Crystal  System  Theory  Remark  Segregation energy with respect to the interstitial solute in bulk Cu (negative if bound) [eV]
B at the coincidence interface of Cu(111) with Ta-terminated rock-salt TaN(111)  substituting on the most open Cu site, one solute atom per 0.72 nm², matched at 13:9 surface cells, rotated by 13.9°, TaN strained by -2.3% and -2.3%  r2SCAN  not checked against measurements; an idealized interface, with no sites tried inside the TaN; the partner has distorted  -0.83